| Formula | System | Functional | Remark | Result |
|---|---|---|---|---|
| Si(001)-2x1:H containing one P atom in the subsurface position right below the reaction site | reaction BH3(g) + H* → BH2* + H2(g) (exchange with a surface group; the two bonds swap partners) at a surface Si atom, surface cell area 2.36 nm² | HSE06-D3(BJ)//r2SCAN+rVV10 | not checked against measurements; a state may be no true minimum; its electronic state is in doubt | reaction energy from separated reactants to adsorbed products, before desorption -0.23 eV |
| clean (110) surface of tungsten | reaction [C2H6N]* + HfCpCl3 → Cl* + [C2H6N]Hf(C5H5)Cl2 (HfCpCl3 = trichloro(cyclopentadienyl)hafnium) at a full inhibitor layer of bis(dimethylamino)dimethylsilane (bound by SiMe2(NMe2)2 → SiC4H12N* + C2H6N*; 1.3 per nm²), 1.48 nm² surface unit cell | optB88-vdW//r2SCAN+rVV10 | not checked against measurements | ΔE, separated reactants → adsorbed products -0.91 eV |
| Cl-passivated Si(100)-2×1 with each dimer atom bonded to one Cl | reaction Cl* + Si2H6 → H* + SiH2(SiH3)Cl, 1.18 nm² surface unit cell | optB88-vdW//r2SCAN+rVV10 | not checked against measurements | ΔE, separated reactants → adsorbed products -0.09 eV; reaction energy from the separated reactants to the separated products 0.04 eV; desorption energy E<sub>des</sub> of the gas-phase product 0.13 eV |
| CH<sub>3</sub>(a) → CH<sub>2</sub>(a) + H(a) on Al<sub>3</sub>Sc(111)-Al/Sc | - | rev-vdW-DF2 | not checked against measurements | ΔE<sub>rxn</sub> (species adsorbed separately) -0.32 eV |
| amorphous SiO<sub>2</sub> film surface with an areal OH density of 4.1/nm² | reaction O-H* + HfCp(NMe2)3 → O-Hf(C5H5)(NMe2)2* + HNMe2 (HfCp(NMe2)3 = (cyclopentadienyl)tris(dimethylamido)hafnium) at a full inhibitor layer of acetic acid (bound by AcOH + OH* → C2H3O2* + H2O; 3.4 per nm²), less one molecule per cell,, 1.45 nm² surface unit cell | optB88-vdW//r2SCAN+rVV10 | not checked against measurements; one patch of a glass that a learned potential made; the slab has a lower form | ΔE, separated reactants → adsorbed products -1.88 eV; reaction energy from the separated reactants to the separated products -1.39 eV |
| otherwise clean Si(001)-2×1, with its top layer of Ge | reaction AsHC(CH3)3* → AsH* + H* + CH2C(CH3)2(g) (β-hydride elimination; the group's β H atom goes to a surface Ge atom that is three or more bonds from its site) at the two atoms of one dimer (Ge-AsHC(CH3)3 and Ge-H), 2.36 nm² cell | HSE06-D3(BJ)//r2SCAN+rVV10 | not checked against measurements | ΔE<sub>rxn</sub> (separated products) 1.03 eV |
| clean (0001) surface of ruthenium | reaction Ru(tmm)(CO)3 → Ru(tmm)(CO)2* + CO* (Ru(tmm)(CO)3 = tricarbonyl(trimethylenemethane)ruthenium) at a full inhibitor layer of isopropanol (bound by iPrOH → C3H7O* + ½ H2; 3.8 per nm²), less one molecule per cell,, 1.57 nm² surface unit cell | r2SCAN+rVV10 | not checked against measurements; the inhibitors move aside, over an unknown barrier | ΔE, separated reactants → adsorbed products -3.23 eV |
| chlorine-terminated Si(001)-2×1 surface, in-plane strain +1.5% (positive = tensile) | reaction C (second layer) + Si (top layer) → C (top layer) + Si (second layer) (direct exchange between the top two layers; the two bonded atoms swap places directly, with no adatom or vacancy to help), surface cell area 2.44 nm² | rev-vdW-DF2//r2SCAN+rVV10 | not checked against measurements | reaction energy ΔE 1.16 eV |
| the reaction Al(CH3)3F* → Al(CH3)2F* + CH3* on Rh(111) | - | optB88-vdW//rev-vdW-DF2 | this method puts whole depositions too far uphill; a bond is so stretched that an adsorbate may be little more than its pieces; a pose with a barely broken bond is lower | ΔE<sub>rxn</sub> (species adsorbed separately) -1.21 eV |
| surface step cyclo[CH(SiH<sub>2</sub>)CHCHCHCH]* → (Cp)* + SiH<sub>2</sub>* on the Si-terminated C54-TiSi<sub>2</sub>(111) surface | - | rev-vdW-DF2 | not checked against measurements; the surface itself rearranges | ΔE<sub>rxn</sub> (species adsorbed separately) -0.32 eV |
| dissociation of adsorbed Al(CH<sub>3</sub>)BrCl into adsorbed AlBrCl and CH<sub>3</sub> on the Al-terminated Al<sub>3</sub>Ta(110) surface | - | rev-vdW-DF2 | this method puts whole depositions too far uphill | ΔE<sub>rxn</sub> (species adsorbed separately) 0.61 eV |
| reaction Ir(C2H4)(Cp)* → Ir(Cp)* + C2H4* on Al/Ir-terminated IrAl(110) | - | rev-vdW-DF2 | this method puts whole depositions too far uphill | ΔE<sub>rxn</sub> (species adsorbed separately) -0.39 eV |
| clean (111) surface of copper | reaction HfCp(NMe2)3 → C11H22HfN3* + H* (by C-H scission; HfCp(NMe2)3 = (cyclopentadienyl)tris(dimethylamido)hafnium) at a full inhibitor layer of methanesulfonic acid (bound by MeSO3H → CH3SO3* + ½ H2; 5.4 per nm²), 1.48 nm² surface unit cell | rev-vdW-DF2//r2SCAN+rVV10 | not checked against measurements; a spectator ligand has slipped on or left its metal; the inhibitors move aside, over an unknown barrier; the reference layer relaxed to a lower form | ΔE, separated reactants → adsorbed products 0.24 eV |
| OH-terminated a-WO<sub>3</sub> (4.1 OH/nm²) as a model for tungsten native oxide | reaction Hf(NMe2)4 → HfC8H24N4(H2)* (in which the surface's O-H bond parts, with what it took from the surface in brackets; Hf(NMe2)4 = tetrakis(dimethylamido)hafnium), 1.46 nm² surface unit cell | r2SCAN+rVV10 | not checked against measurements; one patch of a glass that a learned potential made | ΔE, separated reactants → adsorbed products -3.50 eV |
| CHNH* dissociation to CNH* + H* over the Ru/Si-terminated CsCl-type RuSi(110) slab | - | RPBE//rev-vdW-DF2 | not checked against measurements | ΔE<sub>rxn</sub> (species adsorbed separately) 0.03 eV |
| Cl-covered Pt(111) (3.7 Cl atoms per nm² on the terrace) | etch step *PtCl + *Cl → PtCl2(g) (the Pt is an adatom, and takes Cl from the terrace), surface unit cell of 1.07 nm² | rev-vdW-DF2//r2SCAN+rVV10 | not checked against measurements; its electronic state is in doubt | ΔE<sub>rxn</sub> before desorption of the products -0.24 eV; E<sub>rxn</sub> to the adsorbed product (lowest-energy configuration found) -0.50 eV |